First-principles data

* cubic antiperovskite Ca₃PN: HSE06 with spin-orbit coupling where it matters electron effective mass m* 0.38 mₑ
* Ga₂SiO₅ (space group P-1): r2SCAN electron effective mass m* 0.36 mₑ
* Cs2Sn2O3 (space group R-3m): r2SCAN electron effective mass m* 0.42 mₑ
* galena (lead monosulfide): r2SCAN+rVV10 electron effective mass m* 0.19 mₑ [lab value: electron mass 0.16 m_e (300 K, n-type, 1-17e17 cm-3, apparent Faraday mass assuming spherical energy surfaces, Faraday rotation)]